First-principles data

1. Fe2Co [P-3m1], (10-10) surface, 6.9 Å film: PBEsol magnetic moment per atom 2.35 μB per atom
2. NiMnS4 [C2/m], 2D sheet, 2-layer slab: LDA magnetic moment per atom 0.42 μB per atom
3. AlMo4S8 [I-4m2]: r2SCAN+D3(BJ) magnetic moment per atom 0.08 μB per atom
4. Zr2MnRh, (110) film, about 11 Å thick, with Ti for the outermost Mn: HSE06 magnetic moment per atom 0.22 μB per atom
5. Mn [R-3m], (10-11) surface plane, 10.6 Å thin film: optPBE-vdW (remark: doubtful) magnetic moment per atom 0.06 μB per atom
6. Fe2GdB2 [I4/mmm]: HSE06 magnetic moment per atom 1.91 μB per atom
7. Co4Ni5 [I4/mmm], (100) surface, 14.7 Å film: PBEsol magnetic moment per atom 1.12 μB per atom
8. Rb3NiO2, (100) film, about 9 Å thick: optB88-vdW magnetic moment per atom 0.18 μB per atom
9. VMo2Se5Te [Cm]: rVV10 magnetic moment per atom 0.07 μB per atom
10. Zn6TiSc2 [P6/mmm], (10-10) surface plane, 19.2 Å thin film: optB88-vdW magnetic moment per atom 0.09 μB per atom
11. ZnCoHfSc [P4mm], (110) surface plane, 6.7 Å thin film: r2SCAN+rVV10 magnetic moment per atom 0.01 μB per atom
12. CoNi3 [Imm2], (100) surface, 3.7 Å film: HSE06 (remark: doubtful: the run may have ended in a false, metastable or unconverged electronic or spin state) magnetic moment per atom 1.20 μB per atom
13. MnFe3Ni [I4mm], (110) surface, 7.9 Å film: HSE06 magnetic moment per atom 2.67 μB per atom
14. Cr2CoB2 [P4/mbm]: HSE06 magnetic moment per atom 0.99 μB per atom
15. FeAs4 [C2/m], (010) surface plane, 11.2 Å thin film: PBEsol magnetic moment per atom 0.14 μB per atom
16. VMn2S4 [C2/m], (001) surface plane, 10.4 Å thin film: PBEsol magnetic moment per atom 0.78 μB per atom
17. Ni5Fe4 [I4/mmm], (100) surface plane, 7.5 Å thin film: r2SCAN magnetic moment per atom 1.76 μB per atom
18. RhMnTe [F-43m], (110) surface plane, 10.7 Å thin film: r2SCAN magnetic moment per atom 1.35 μB per atom
19. CeSbTe, (001) surface slab, approx. thickness 9 Å, Se instead of the outermost Te: PBEsol+SOC magnetic moment per atom 0.19 μB per atom
20. Au4CoFe [Pm]: PBEsol magnetic moment per atom 0.80 μB per atom
21. Mn2PbBr6 [C2/m], 2D sheet, 2-layer slab: r2SCAN+D3(BJ) magnetic moment per atom 1.11 μB per atom
22. Mn2CoZn [P4mm]: PBEsol (remark: doubtful) magnetic moment per atom 0.35 μB per atom
23. Nb6Mn5Ru [Immm], (001) surface, 6.5 Å film: HSE06 magnetic moment per atom 0.73 μB per atom
24. B1 NpTe: r2SCAN (remark: doubtful: the run may have ended in a false, metastable or unconverged electronic or spin state) magnetic moment per atom 2.21 μB per atom
25. Ni8Pt [I4/mmm], (100) surface plane, 15.0 Å thin film: r2SCAN magnetic moment per atom 0.74 μB per atom
26. VGa3 [I4/mmm], (100) surface, 3.7 Å film: PBEsol magnetic moment per atom 0.43 μB per atom
27. Au5Pd6Fe [Cmmm], (010) surface plane, 11.9 Å thin film: PBEsol magnetic moment per atom 0.37 μB per atom
28. Pt2Co [I4_1/amd]: PBEsol+SOC magnetic moment per atom 0.81 μB per atom
29. Ir2Y5LaO14 [C2/m]: HSE06 magnetic moment per atom 0.18 μB per atom
30. Hf4O, (010) surface slab, approx. thickness 14 Å, Ti instead of the outermost Hf: HSE12s magnetic moment per atom 0.31 μB per atom
31. FeCa3O4 [Pm-3m]: HSEsol magnetic moment per atom 0.50 μB per atom
32. NpLi2Na2O5 [Cm], (010) surface plane, 4.5 Å thin film: HSE12s magnetic moment per atom 0.10 μB per atom